When NaRhF6 (space group R-3) is calculated with DFT-r2SCAN, the DOS near EF (about ±0.2 eV) is 0.687 states/eV per atom, the spin polarization ratio near the Fermi energy is -100 % and the highest spin magnetic moment among all atomic sites is 1.231 μ_B.
When Mg4CuGa (space group I422, tetragonal) (at a pressure of 8 GPa) is calculated with mBEEF, the DOS near EF (about ±0.2 eV) is 0.344 states/eV per atom.
When Ta7Mo (space group R-3m, rhombohedral) (+3.6% uniaxial deformation along [1-100]) is calculated with DFT-r2SCAN, the DOS near EF (about ±0.2 eV) is 1.156 states/eV per atom, the E_strain is 11.49 meV/atom and the applied uniaxial stress (σ > 0 for tension) is 5.813 GPa.
We ran DFT-r2SCAN on NbRu4Al3 (space group Cmmm, orthorhombic) ((100) plane strained biaxially by -1.6%) and found that its DOS near EF (about ±0.2 eV) is 0.400 states/eV per atom, its E_strain is 10.31 meV/atom and its average in-plane normal stress (+ tensile, − compressive) is -7.574 GPa.
We ran DFT (LDA) on TiCoGe (space group P-62m, hexagonal) and found that its DOS near EF (about ±0.2 eV) is 0.838 states/eV per atom and its highest spin magnetic moment among all atomic sites is 0.000 μ_B.
When Hf2ZrTi3Sn3 (space group Amm2, orthorhombic) is calculated with DFT-PBEsol, the DOS near EF (about ±0.2 eV) is 0.588 states/eV per atom, the Voigt–Reuss–Hill shear modulus is 56.75 GPa, the Young's modulus (Voigt–Reuss–Hill average) is 147.7 GPa, the Poisson's ratio (Voigt–Reuss–Hill average) is 0.301, the longitudinal wave speed cL in a polycrystal is 4.781 km s⁻¹ and the aggregate shear-wave velocity VS is 2.550 km s⁻¹.
When Ni5GaP (space group P4/mmm, tetragonal) is calculated with DFT-PBEsol, the DOS near EF (about ±0.2 eV) is 0.182 states/eV per atom.
We ran DFT-r2SCAN on Sc2Co3Ga (space group R-3m, rhombohedral) and found that its DOS near EF (about ±0.2 eV) is 1.104 states/eV per atom.
We ran TPSS on rock-salt ScP (space group Fm-3m) and found that its DOS near EF (about ±0.2 eV) is 0.120 states/eV per atom.
When Ti3CoPt2Si3 (space group P3m1, trigonal) (under biaxial strain of +2% in the (0001) plane, other dimensions fixed) is calculated with revTPSS, the DOS near EF (about ±0.2 eV) is 0.612 states/eV per atom.
We ran DFT-r2SCAN on VCu8 (space group I4/mmm) (+3% uniaxial strain along [001]) (remark: not the ground state) and found that its DOS near EF (about ±0.2 eV) is 0.420 states/eV per atom, its spin polarization ratio near the Fermi energy is 21.91 %, its highest spin magnetic moment among all atomic sites is 2.103 μ_B, its E_strain is 3.019 meV/atom and its applied uniaxial stress (σ > 0 for tension) is 2.974 GPa.
We ran DFT (LDA) on Hf2BAs (space group Cmcm, orthorhombic) and found that its DOS near EF (about ±0.2 eV) is 0.352 states/eV per atom.
We ran DFT-r2SCAN on La2Pd4Pt2Al (space group C2/m, monoclinic) and found that its DOS near EF (about ±0.2 eV) is 0.345 states/eV per atom.
We ran DFT-r2SCAN on Cr2NbWN4 (space group P3m1, trigonal) and found that its DOS near EF (about ±0.2 eV) is 0.372 states/eV per atom.
We ran DFT-r2SCAN on SrAu3Ga (space group I4mm) (remark: doubtful: it relaxed to a cell whose proportions differ from the given one's by over 8%) and found that its DOS near EF (about ±0.2 eV) is 0.414 states/eV per atom.
When CaYCu2Ga (space group Imm2) (on the lattice of CaYIr2Ga) is calculated with DFT-r2SCAN, the DOS near EF (about ±0.2 eV) is 0.544 states/eV per atom.